wz-GaN:Zn,Zr with 8.33% Zn and 8.33% Zr as percentages of all cation sites, (0001) layer biaxially strained by -2%, one quasi-random Ga40Zn4Zr4N48 structure, one polar domain; PBEsol (remark: not checked against measurements); elastic stiffness C11 334 GPa; elastic stiffness C12 156 GPa; elastic stiffness C13 113 GPa; elastic stiffness C33 356 GPa; elastic stiffness C44 73 GPa
wurtzite Al0.75Sc0.25N doped with 8.33% Y on the cation sites, (0001) layer biaxially strained by +1%, one quasi-random Al32Sc12Y4N48 structure, one polar domain; r2SCAN (remark: not checked against measurements); elastic stiffness C11 283 GPa; elastic stiffness C12 137 GPa; elastic stiffness C13 124 GPa; elastic stiffness C33 207 GPa; elastic stiffness C44 102 GPa
polar orthorhombic (Pca21) Hf0.5Zr0.5O2 with La on 6.25% of the cation sites and compensating vacancies on 1.56% of the O sites, Hf15Zr15La2O63 SQS (one configuration), (111) film, in-plane strain -1% biaxial, single domain, long axis labelled 1, polarization axis labelled 3 with its sense taken from the fluorite parent; PBEsol (remark: not checked against measurements); elastic stiffness C11 365 GPa; elastic stiffness C22 357 GPa; elastic stiffness C33 358 GPa; elastic stiffness C23 126 GPa; elastic stiffness C13 122 GPa; elastic stiffness C12 149 GPa
wurtzite-type AlN with yttrium on 16.7% of the cation sites, segregated to every second (0001) plane, single-domain configuration, supercell of Al40Y8N48, σij = 0 for all components; LDA (remark: not checked against measurements); elastic stiffness C11 309 GPa; elastic stiffness C12 138 GPa; elastic stiffness C13 123 GPa; elastic stiffness C33 289 GPa; elastic stiffness C44 85 GPa
wz-GaN:Ca,Ge with 16.7% Ca and 16.7% Ge as percentages of all cation sites, zero pressure, one Ga32Ca8Ge8N48 SQS, single-domain state; LDA (remark: not checked against measurements); elastic stiffness C11 277 GPa; elastic stiffness C12 125 GPa; elastic stiffness C13 103 GPa; elastic stiffness C33 283 GPa; elastic stiffness C44 72 GPa
wurtzite GaN with La on 33.3% of the cation sites, (0001) film at -1% biaxial strain, one quasi-random Ga32La16N48 cell, single domain; r2SCAN+rVV10 (remark: not checked against measurements); elastic stiffness C11 181 GPa; elastic stiffness C12 107 GPa; elastic stiffness C13 101 GPa; elastic stiffness C33 222 GPa; elastic stiffness C44 34 GPa
wurtzite AlN doped with 16.7% Lu on the cation sites, (0001) layer biaxially strained by 0%, one quasi-random Al40Lu8N48 structure, one polar domain; r2SCAN+rVV10 (remark: not checked against measurements); elastic stiffness C11 335 GPa; elastic stiffness C12 142 GPa; elastic stiffness C13 122 GPa; elastic stiffness C33 291 GPa; elastic stiffness C44 103 GPa
polar orthorhombic (Pca21) ZrO2 with Mg on 3.12% of the cation sites and compensating vacancies on 1.56% of the O sites, Zr31MgO63 SQS (one configuration), (001) film, in-plane strain -3% biaxial, single domain, long axis labelled 1, polarization axis labelled 3 with its sense taken from the fluorite parent; r2SCAN (remark: not checked against measurements); elastic stiffness C11 439 GPa; elastic stiffness C22 380 GPa; elastic stiffness C33 416 GPa; elastic stiffness C23 160 GPa; elastic stiffness C13 137 GPa; elastic stiffness C12 209 GPa
o-Hf0.5Zr0.5O2 (Pca2₁, polar) with 3.12% of O sites vacant and uncompensated, zero external stress, one Hf16Zr16O62 SQS supercell, one domain, index 1 for the long axis and 3 for the polar axis, pointing along P relative to fluorite; HSE06 (remark: not checked against measurements); elastic stiffness C11 367 GPa; elastic stiffness C22 397 GPa; elastic stiffness C33 374 GPa; elastic stiffness C23 125 GPa; elastic stiffness C13 105 GPa; elastic stiffness C12 143 GPa
polar Pca2₁ phase of ZrO2 with 6.25 cat.% Si, Zr30Si2O64 SQS (one configuration), (001) film, in-plane strain -3% biaxial, single domain, long axis labelled 1, polarization axis labelled 3 with its sense taken from the fluorite parent; LDA (remark: not checked against measurements); elastic stiffness C11 455 GPa; elastic stiffness C22 370 GPa; elastic stiffness C33 370 GPa; elastic stiffness C23 160 GPa; elastic stiffness C13 149 GPa; elastic stiffness C12 218 GPa
wurtzite AlN with Be on 6.25% of the cation sites and compensating vacancies on 2.08% of the N sites, zero pressure, one Al45Be3N47 SQS, single-domain state; r2SCAN (remark: not checked against measurements); elastic stiffness C11 379 GPa; elastic stiffness C12 131 GPa; elastic stiffness C13 103 GPa; elastic stiffness C33 356 GPa; elastic stiffness C44 116 GPa
charge-compensated Y/Gd co-doped polar orthorhombic Hf0.5Zr0.5O2 (Pca2_1) with Y on 3.12% and Gd on 3.12% of cation sites and vacancies on 1.56% of O sites, zero external stress, one Hf15Zr15YGdO63 SQS supercell, one domain, index 1 for the long axis and 3 for the polar axis, pointing along P relative to fluorite; r2SCAN+rVV10 (remark: not checked against measurements); elastic stiffness C11 374 GPa; elastic stiffness C22 381 GPa; elastic stiffness C33 375 GPa; elastic stiffness C23 125 GPa; elastic stiffness C13 115 GPa; elastic stiffness C12 148 GPa
polar orthorhombic (Pca21) Hf0.5Zr0.5O2 with Ca on 6.25% of the cation sites and Nb on 12.5% of the cation sites, stress-free, one quasi-random Hf13Zr13Nb4Ca2O64 cell, single domain, axis 1 the long one and 3 along the polarization as counted from fluorite; LDA (remark: not checked against measurements); elastic stiffness C11 389 GPa; elastic stiffness C22 380 GPa; elastic stiffness C33 357 GPa; elastic stiffness C23 130 GPa; elastic stiffness C13 125 GPa; elastic stiffness C12 158 GPa
HfO2 (polar orthorhombic, No. 29) doped with Al on 12.5% of cation sites and F on 6.25% of anion sites, zero external stress, one Hf28Al4O60F4 SQS supercell, one domain, index 1 for the long axis and 3 for the polar axis, pointing along P relative to fluorite; r2SCAN (remark: not checked against measurements; a more distorted form of the stress-free polar phase is lower); elastic stiffness C11 239 GPa; elastic stiffness C22 364 GPa; elastic stiffness C33 372 GPa; elastic stiffness C23 121 GPa; elastic stiffness C13 47 GPa; elastic stiffness C12 92 GPa
polar o-Hf0.5Zr0.5O2 co-doped on the cation sublattice with Gd (12.5%) and Nb (12.5%), zero external stress, one Hf12Zr12Gd4Nb4O64 SQS supercell, one domain, index 1 for the long axis and 3 for the polar axis, pointing along P relative to fluorite; PBEsol (remark: not checked against measurements); elastic stiffness C11 321 GPa; elastic stiffness C22 357 GPa; elastic stiffness C33 339 GPa; elastic stiffness C23 119 GPa; elastic stiffness C13 98 GPa; elastic stiffness C12 128 GPa
wurtzite ZnO with Cd on 8.33% of the cation sites, stress-free, one quasi-random Zn44Cd4O48 cell, single domain; PBEsol (remark: not checked against measurements; the gap is narrow, which makes responses unsure); elastic stiffness C11 194 GPa; elastic stiffness C12 121 GPa; elastic stiffness C13 108 GPa; elastic stiffness C33 204 GPa; elastic stiffness C44 34 GPa
polar o-ZrO2 co-doped on the cation sublattice with Sc (6.25%) and Ta (6.25%), zero external stress, one Zr28Sc2Ta2O64 SQS supercell, one domain, index 1 for the long axis and 3 for the polar axis, pointing along P relative to fluorite; r2SCAN (remark: not checked against measurements); elastic stiffness C11 343 GPa; elastic stiffness C22 385 GPa; elastic stiffness C33 378 GPa; elastic stiffness C23 124 GPa; elastic stiffness C13 97 GPa; elastic stiffness C12 131 GPa
wurtzite Al0.83Sc0.17N doped with 33.3% Ga on the cation sites, zero pressure, one Al24Ga16Sc8N48 SQS, single-domain state; r2SCAN (remark: not checked against measurements); elastic stiffness C11 336 GPa; elastic stiffness C12 139 GPa; elastic stiffness C13 117 GPa; elastic stiffness C33 306 GPa; elastic stiffness C44 98 GPa
wz-AlN:Mg,Zr with 8.33% Mg and 8.33% Zr as percentages of all cation sites, zero pressure, one Al40Mg4Zr4N48 SQS, single-domain state; r2SCAN+rVV10 (remark: not checked against measurements); elastic stiffness C11 353 GPa; elastic stiffness C12 142 GPa; elastic stiffness C13 116 GPa; elastic stiffness C33 304 GPa; elastic stiffness C44 107 GPa
wurtzite GaN with Be on 4.17% of the cation sites and O on 4.17% of the anion sites, stress-free, one quasi-random Ga46Be2N46O2 cell, single domain; LDA (remark: not checked against measurements); elastic stiffness C11 351 GPa; elastic stiffness C12 130 GPa; elastic stiffness C13 98 GPa; elastic stiffness C33 404 GPa; elastic stiffness C44 93 GPa
wz-AlN:Mg,Si with 16.7% Mg and 16.7% Si as percentages of all cation sites, (0001) layer biaxially strained by -2%, one quasi-random Al32Mg8Si8N48 structure, one polar domain; LDA (remark: not checked against measurements); elastic stiffness C11 400 GPa; elastic stiffness C12 165 GPa; elastic stiffness C13 113 GPa; elastic stiffness C33 392 GPa; elastic stiffness C44 98 GPa
wurtzite AlN doped with 33.3% Y on the cation sites, zero pressure, one Al32Y16N48 SQS, single-domain state; LDA (remark: not checked against measurements); elastic stiffness C11 255 GPa; elastic stiffness C12 139 GPa; elastic stiffness C13 127 GPa; elastic stiffness C33 218 GPa; elastic stiffness C44 75 GPa
polar orthorhombic (Pca21) Hf0.5Zr0.5O2 with Sc on 6.25% of the cation sites, compensating vacancies on 1.56% of the O sites and uncompensated vacancies on 1.56% of the O sites, stress-free, one quasi-random Hf15Zr15Sc2O62 cell, single domain, axis 1 the long one and 3 along the polarization as counted from fluorite; r2SCAN (remark: not checked against measurements); elastic stiffness C11 351 GPa; elastic stiffness C22 384 GPa; elastic stiffness C33 381 GPa; elastic stiffness C23 127 GPa; elastic stiffness C13 106 GPa; elastic stiffness C12 138 GPa
wz-AlN:Zn,Zr with 8.33% Zn and 8.33% Zr as percentages of all cation sites, (0001) layer biaxially strained by +2%, one quasi-random Al40Zn4Zr4N48 structure, one polar domain; r2SCAN+rVV10 (remark: not checked against measurements); elastic stiffness C11 329 GPa; elastic stiffness C12 120 GPa; elastic stiffness C13 113 GPa; elastic stiffness C33 269 GPa; elastic stiffness C44 113 GPa